DFT results

## C14H12Cl2N2O [P-1]
r2SCAN+rVV10 results
atomic volume: 10.4 A^3/atom

## ortho-II Cu6Y2Ba4O13
DFT-r2SCAN results
Fermi-level DOS projected onto Ba 5d orbitals (per eV per Ba atom): 0.039
Fermi-level DOS projected onto Y 4d orbitals (per eV per Y atom): 0.003
Fermi-level DOS projected onto Cu 3d orbitals (per eV per Cu atom): 0.45
Fermi-level DOS projected onto O 2p orbitals (per eV per O atom): 0.26

## Rh2RuSc3 [#123]
DFT-r2SCAN results
remark: metallic, and in good metals electrons carry most of the heat
Pugh's ductility index (B/G): 2.32
speed of longitudinal sound waves: 5.65 km/s
shear sound velocity: 2.96 km/s
average sound velocity: 3.31 km/s
Debye characteristic temperature: 388 K
κL,min: 1.0 W/(m·K)

## Ga6ZnSc [#65]
DFT-r2SCAN results
bare plasma frequency ωpl: 6.28 eV
rms Fermi velocity ⟨v_F²⟩^(1/2): 9.08 ×10⁵ m/s
resistivity–mean free path product (ρλ): 12.2 ×10⁻¹⁶ Ω m²
ωp,min: 5.81 eV
largest principal value of ωp: 6.92 eV
product of resistivity and electron mean free path along the most favourable axis: 10.0 ×10⁻¹⁶ Ω m²

## SnPdF6 [#163]
DFT-r2SCAN results
ab-plane hole mass: 20 m0
hole mass parallel to the c-axis: 20 m0

## Na3FeSiO7C [#11]
r2SCAN+U results
average Bader volume of Na: 8.4 Å3
average Bader volume of Fe: 8.2 Å3
average Bader volume of Si: 2.8 Å3
average Bader volume of C: 3.4 Å3
average Bader volume of O: 15.8 Å3

## YMg10Ag2 [Fmmm]
DFT-r2SCAN results
interband imaginary permittivity ε″ at 0.5 eV: 119
interband imaginary permittivity ε″ at 0.75 eV: 65
interband imaginary permittivity ε″ at 1 eV: 38
interband imaginary permittivity ε″ at 1.25 eV: 25
interband imaginary permittivity ε″ at 1.5 eV: 25
interband imaginary permittivity ε″ at 2 eV: 21

## Cr2GaNaO8 [#12]
DFT-r2SCAN results
modulus of elasticity in shear: 30.5 GPa
Young's modulus E: 74.6 GPa
Poisson's ratio ν: 0.22
density: 3.43 g cm⁻³
bulk modulus under hydrostatic loading: 36.8 GPa
universal elastic anisotropy (AU): 1.6

## Rh2LaGe2 [#139]
DFT-r2SCAN results
average Bader volume of La: 21.2 Å3
average Bader volume of Rh: 18.8 Å3
average Bader volume of Ge: 17.3 Å3

## InPdZr2 [#123]
DFT-r2SCAN results
per-atom electron population of the occupied In(5p) states: 2.3
occupied In 5p band center relative to the Fermi level: -2.69 eV

## BiGa4As3 [#215]
r2SCAN+rVV10 results
⟨q_Bader⟩(Ga): 0.64 e
⟨q_Bader⟩(Bi): -0.35 e
⟨q_Bader⟩(As): -0.73 e

## Zr7Hf2 [#189]
DFT-r2SCAN results
Fermi-level density of states: 1.07 per eV per atom

## IrMgBaO6 [#149]
DFT-r2SCAN results
band-gap shift per unit pressure: 11.5 meV/GPa
computed ∂Eg/∂(ln V): -0.78 eV
computed V(∂Eg^dir/∂V): -0.38 eV
volume dependence of the magnetic moment, ∂ln m/∂ln V: 0.09
bulk modulus under hydrostatic loading: 68.1 GPa

## NiTi4C2 [#63]
DFT-r2SCAN results
R at λ = 450 nm: 47 %
R at λ = 550 nm: 43 %
R at λ = 633 nm: 45 %
R at λ = 650 nm: 46 %

## CuPdZrHf [#38]
DFT-r2SCAN results
electric field gradient Vzz at Hf: 2.79 ×10²¹ V/m²
EFG asymmetry (Hf): 0.58
size of the Hf NMR quadrupolar coupling CQ: 227 MHz
highest pure quadrupole resonance frequency of hafnium: 47.0 MHz
electric field gradient Vzz at Zr: 1.92 ×10²¹ V/m²
EFG asymmetry (Zr): 0.57

## NiY4SeS2 [#10]
DFT-r2SCAN results
elastic modulus c46: 16.4 GPa

## AuGeSi [#38]
DFT-r2SCAN results
⟨q_Bader⟩(Au): -0.72 e
⟨q_Bader⟩(Ge): -0.02 e
⟨q_Bader⟩(Si): 0.74 e

## LiFrTe [#129]
r2SCAN+rVV10 results
me* (DOS): 0.25 m0
effective density of states in the conduction band at room temperature: 3.1e+18 cm^-3
energy separation between the two lowest conduction bands: 0.02 eV
effective mass of holes: 1.1 m0
effective hole mass for density of states calculations: 2.1 m0
effective DOS Nv (T = 300 K): 7.5e+19 cm^-3

## CoCrN2 [R3m]
DFT-r2SCAN results
modulus of elasticity in shear: 49.8 GPa
Young's modulus E: 137 GPa
Poisson's ratio ν: 0.38
density: 5.61 g cm⁻³
bulk modulus under hydrostatic loading: 189 GPa
universal elastic anisotropy (AU): 2.3

## UNa3S4 [#13]
DFT-HSE06 results
computed Eg: 2.52 eV

## SnTl2K2Cl6 [#12]
r2SCAN+rVV10 results
closest Sn–Cl contact distance: 2.85 angstrom
closest K–Cl contact distance: 3.08 angstrom
closest Tl–Cl contact distance: 3.16 angstrom

## Li2DyTmSe4 [P2/m]
DFT-HSE06 results
remark: 4f levels left out
computed Eg: 2.40 eV

## NaCl-type CdSe
DFT-r2SCAN results
bare plasma frequency ωpl: 0.45 eV
rms Fermi velocity ⟨v_F²⟩^(1/2): 2.62 ×10⁵ m/s
resistivity–mean free path product (ρλ): 743 ×10⁻¹⁶ Ω m²

## Ca2Ag2In [P4/mbm]
DFT-r2SCAN results
R at λ = 450 nm: 58 %
R at λ = 550 nm: 66 %
R at λ = 633 nm: 64 %
R at λ = 650 nm: 66 %